Simulation summary

formula	space group	case	theory	remark	result
perovskite-type CdGeO3 (100)	-	10.6 Å film	r²SCAN+D3(BJ)-ATM	doubtful: the cells may differ in a second way, such as a distortion that only some of them made, so their differences needn't come from the stated change	surface energy γ 1.20 J/m^2
MgNbCo2 intermetallic	Fm-3m	(110) surface, 4.2 Å film	HISS	-	magnetic moment per atom 0.26 Bohr magnetons per atom
CsTlCu2Cl4	I222	(010) surface, 7.9 Å film	HISS	-	calculated Eg^dir 5.282 eV
ordered GeSe0.25Te0.5S0.25	Cm	-	HLE16	-	effective mass of electrons 0.20 m_0
TiNiCuAl intermetallic	F-43m	(110) surface, 4.2 Å film	DFT (r2SCAN)	-	average nearest-neighbor distance ⟨dNN⟩ 2.400 Å; height difference between the highest and lowest nuclei in the film 2.097 Å; minimum distance between any two atoms 2.349 Å
lithium tantalum oxide (Li3TaO4)	P2/c	P_O center (5-fold site), 1 in 16	DFT (PBEsol)	-	a-axis lattice constant 5.296 Å; b-axis lattice constant 6.094 Å; unit-cell edge length c 5.237 Å; mean dopant–neighbour distance over the 5 closest atoms 2.416 Å; change in average atomic volume 6.507 %
LiSnBr3	P-1	Se substituting for Br (next to 1 Li), 1 in 18	DFT (LDA)	-	calculated largest energy gap near the Fermi level 1.681 eV; calculated energy gap between occupied and unoccupied states 0.083 eV
YNbN2O	Pmc21	(010) surface, 12.3 Å film	hybrid DFT (HSE06)	-	CBM depth below vacuum 2.80 eV
SbAs3Te6	P21/m	Pb substituting for As (site 1 of 3), 1 in 12	rVV10	-	ΔE_sub -0.12 eV
MnGa4 intermetallic	R-3m	Ru_Mn center, 1 in 6	hybrid DFT (HSE06)	doubtful: it includes the strain energy of another functional's geometry	ΔE_sub -1.84 eV
3R-NbSe2	R3m	S substituting for Se (site 1 of 2), 1 in 32	r²SCAN+D3(BJ)	doubtful: the cells may differ in a second way, such as a distortion that only some of them made, so their differences needn't come from the stated change	average DOS within approximately ±0.4 eV of the Fermi level 0.646 states/eV per atom
ZrVTe4	P2/m	sheet, 1 layer	HSE06+D3(BJ)	-	magnetic moment per atom 0.27 Bohr magnetons per atom
CsCl-type PdMg	Pm-3m	-	DFT (r2SCAN)	-	average DOS within approximately ±0.4 eV of the Fermi level 0.369 states/eV per atom; C11 99.28 GPa; C12 107.4 GPa; C44 62.47 GPa
BaAlGeF (101)	P4/nmm	3.9 Å film	PET-OMat-S (machine-learned potential)	-	surface energy γ 0.52 J/m^2
barium cadmium hydride (Ba2CdH6)	I4/mmm	neutral Ba_Cd center, 36-atom cell, from the pure elements	hybrid DFT (HSE06)	doubtful: it includes the strain energy of another functional's geometry	formation energy 1.15 eV
FeCo2Ga intermetallic	Fm-3m	-	DFT (r2SCAN)	-	average DOS within approximately ±0.4 eV of the Fermi level 0.464 states/eV per atom; spin polarisation in the vicinity of the Fermi level -21.50 %; maximum spin magnetic moment on a single atom 2.962 μ_B